Computed values

When Ba$_{4}$Mg$_{4}$SbAs$_{3}$F$_{4}$ in P4mm, tetragonal is calculated with r2SCAN, the calculated energy band gap is 1.79 eV.
When the (100) face of Be$_{2}$SnSiP$_{4}$ in I$\bar{4}$, tetragonal is calculated with r2SCAN, the γ$_{surf}$ is 1.13 J/m2.